- ordered Hf0.5Zr0.5O2 in Pc, no. 7, pair made of tungsten on the hafnium site and hydrogen at an interstitial site, N↑ − N↓ equivalent to 1 μB at q = 0 and 2 μB at q = -1, higher-lying local minimum at q = 0: DFT (r2SCAN) (remark: from an extrapolated curve; such barriers missed their lab check, and real ones can be far lower) classical electron trapping barrier from configuration-coordinate potential energy curves, defect charge 0 before capture 0.02 eV
- diamond(100)-(2×1) surface whose dimer atoms each carry one H, etch step (*C)2(*CH)CH + F2(g) → (*C)2CHF + *CHF (F2 breaking the C-C dimer bond), surface area of 1.01 nm² per cell: HSE06-D3(BJ)//r²SCAN+rVV10 (remark: not checked against measurements) reaction energy ΔE_r from the isolated reactants to the product -2.24 eV, reaction energy ΔE = E(product) − E(separated reactants), most favorable site found -2.74 eV
- Si3N4 with an overlayer of SiO2, Si atom (bonded to 3 O at 1.65 to 1.67 Å and 1 Si at 2.38 Å; 1.4 Å from the defect's centre; 1.6 Å into the amorphous SiO2 from the interface) at an O vacancy (charge 0; 0.4 Å into the amorphous SiO2 from the interface) in a stack: r²SCAN ΔSCF on HSE06 geometries (remark: atoms' shifts narrowly missed their lab check; one small model of the interface; the frozen core made Si's shifts 12% too large in test molecules) Si 2p core-level shift relative to the same atom in the defect-free structure -0.83 eV
- amorphous oxide with a metal composition of In:Ga:Zn = 3:1:1, In atom (bonded to 6 O; 3.42 Å from the defect) at an O vacancy holding two H (charge 0; as two H on metals; the missing O was bonded to 1 In and 2 Ga; nearest metals Ga at 2.0 Å, Ga at 2.2 Å, In at 2.7 Å, In at 3.4 Å and In at 3.6 Å): DFT (r2SCAN) (remark: such values missed their lab check, which had only other elements; a learned potential made the glass) C_Q(¹¹⁵In) -278 MHz, quadrupole asymmetry parameter η 0.32
- Ta2N in P-3m1, no. 164, substrate-free layer, 1.47 nm thick, parallel to the (0001) plane, [11-20] transport at 300 K, 9 atomic layers, two Ta-terminated surfaces with an as-cut outer Ta–N interlayer distance of 1.26 Å: PBEsol on rescaled r²SCAN geometries (remark: not checked against measurements) width-normalized ballistic conductance 10.2 G₀/nm, ballistic electrical conductance divided by cross-section area 0.540 ×10¹⁵ S/m², specific ballistic conductance (G/A) divided by its bulk value 0.781, relative conductivity σ/σ_bulk (constant-τ approximation, same τ for both) 0.570
- amorphous oxide with a metal composition of In:Ga:Zn = 2:3:1, Ga atom (bonded to 5 O; to 4 O without the defect; 2.44 Å from the defect) at interstitial H (charge -1; as a hydroxyl; nearest metals Ga at 2.4 Å, Zn at 2.6 Å, In at 2.8 Å, Ga at 3.0 Å and Ga at 3.1 Å): HSE06 on r²SCAN geometries (remark: such values missed their lab check; a learned potential made the glass; metals trap two of the electrons, and in HSE06 such forms are almost never as stable as charge +1; includes a lasting rearrangement of the glass; the sign means little, as η is near 1) ⁷¹Ga NMR quadrupolar coupling parameter C_Q 26.7 MHz
- P-stacked bilayer of GaSe-type InTe on the sliding path AbbA/BccB → AbbA/CaaC, stacking listed bottom to top, anions in uppercase: optB86b-vdW (remark: not checked against measurements; sensitive to the choice of valence shells) Frenkel-Kontorova shear soliton energy 0.671 eV/nm, tensile domain wall energy γ_DW from the Frenkel-Kontorova model 1.102 eV/nm, Frenkel–Kontorova soliton width for a tensile wall 5.21 nm
- h-BN, pair made of a boron-on-nitrogen antisite defect and a boron-on-nitrogen antisite defect, at the measured lattice, charge -1, spin 1/2, about Cs symmetry, nucleus: N with 3 B at 1.44 to 1.45 Å, 3.61 Å from the atom with the most spin, mean of 2 alike: hybrid DFT (HSE06) l = 1 component of the spin population in the atom's PAW sphere 0.004 electrons
- a shorted capacitor of polar (Pca21) Hf0.5Zr0.5O2 (001) between Mo(110) electrodes, 8 cation planes thick, ordered alloy, bcc Mo strained to fit the film, abrupt single-domain model, polarization counted from cubic fluorite, polarized from bottom to top, with one added H atom in the bottom electrode, one per 79 Å², neutral cell, planes counted from the interface that the polarization points away from: r²SCAN+rVV10 (remark: not checked against measurements) layer-resolved out-of-plane cation–anion polar shift (cation layer 2) 0.27 Å, layer-resolved out-of-plane cation–anion polar shift (cation layer 3) 0.28 Å, layer-resolved out-of-plane cation–anion polar shift (cation layer 4) 0.28 Å, layer-resolved out-of-plane cation–anion polar shift (cation layer 5) 0.29 Å, layer-resolved out-of-plane cation–anion polar shift (cation layer 6) 0.29 Å, layer-resolved out-of-plane cation–anion polar shift (cation layer 7) 0.28 Å
- alpha-Al2O3, tungsten at an interstitial site, charge +2, spin 1, about S6 symmetry, nucleus: O with 4 Al at 1.86 to 2.00 Å, 3.3 Å from the atom with the most spin, mean of 6 alike: hybrid DFT (HSE06) ¹⁷O A_iso 0.45 MHz, ¹⁷O anisotropic HFCC A_aniso (A∥ = A_iso + 2A_aniso) -0.22 MHz, ¹⁷O NQCC 2.33 MHz, η 0.24, Voronoi spin population of the atom 0.002 electrons
- the gas-phase ligand exchange Sn(CH3)4 + SiH2Cl2 → Sn(CH3)3Cl + SiH2ClCH3: transition-state theory with Eckart tunneling on CCSD(T)//ωB97X-D3(BJ) (remark: not checked against measurements; part of the path wasn't followed, so the barrier may be higher; its basis overbinds saddles with such heavy atoms, so the barrier is probably too low) log₁₀ of the second-order rate constant (cm³ molecule⁻¹ s⁻¹) in the infinite-pressure limit at 100 °C -37.7, log₁₀ of the second-order rate constant (cm³ molecule⁻¹ s⁻¹) in the infinite-pressure limit at 200 °C -32.9, log₁₀ of the second-order rate constant (cm³ molecule⁻¹ s⁻¹) in the infinite-pressure limit at 300 °C -29.8, log₁₀ of the second-order rate constant (cm³ molecule⁻¹ s⁻¹) in the infinite-pressure limit at 400 °C -27.5
- indium gallium oxide (amorphous, 1 In per 2 Ga), Ga atom (bonded to 4 O; 3.39 Å from the defect) at an O vacancy (charge +2; the missing O was bonded to 2 In and 1 Ga; nearest metals Ga at 2.1 Å, In at 2.2 Å, In at 2.4 Å, Ga at 2.9 Å and Ga at 3.4 Å): DFT (r2SCAN) (remark: not checked against measurements; a learned potential made the glass; without the cell's charged background, about 0.2 eV higher per unit of positive charge; with the core hole its sign may differ) Ga 1s binding energy shift in the initial-state approximation, relative to the Ga mean in the pristine film -0.34 eV, ΔE_B(Ga 1s, initial state) with respect to the same site in the defect-free cell -0.05 eV